Calculated properties

Q: What does r²SCAN with HSE06 band edges give for crystalline Ta3MoN4 on an a-HfO2 substrate, with 7 interfacial O atoms per nm² (remark: a learned potential made the glass; doubtful)?
A: The hole barrier is 2.667 eV.

Q: What does r²SCAN+rVV10 with HSE06 band edges give for SnSe (100) [Pnma] covered by chalcopyrite ZnSnSb2 (110)?
A: The valence offset (film less substrate) is 0.76 eV and the conduction offset (film less substrate) is 0.14 eV.

Task: estimate the r²SCAN+rVV10 with HSE06 band edges result for the tetragonal TiAlN2 (001) [rock salt (100)]/cubic SrO (100) interface (remark: this method failed a lab check: a barrier's change between two metals on one substrate).
Answer: electron barrier 0.29 eV and hole barrier 4.49 eV

Task: estimate the r²SCAN+rVV10 with HSE06 band edges result for a bilayer with SnS on top of WTeS.
Answer: electron barrier from the lower sheet into the upper 1.281 eV

Task: estimate the DFT-r2SCAN result for AuSn/Si (100).
Answer: interface energy 0.55 J/m²

Q: What does r²SCAN+rVV10 give for Ag (111)/ReB2 (10−10)?
A: The work of separation is 2.85 J/m², the work of adhesion (at most twice the metal's surface energy) is 2.48 J/m², the contact angle is 0 degrees and the spacing is 2.15 Å.

Q: What does r²SCAN+rVV10 with HSE06 band edges give for the AuCu3-type TmIn3 (110)/perovskite YScO3 (100) interface (remark: this method failed a lab check: a barrier's change between two metals on one substrate; 4f levels left out)?
A: The electron barrier is 1.77 eV and the hole barrier is 4.53 eV.

Task: estimate the r²SCAN+rVV10 result for WC-type MoP (10-11) on triclinic Fe3Al2Si3 (001) (remark: this method failed a lab check: work of separation).
Answer: work of separation 3.48 J/m²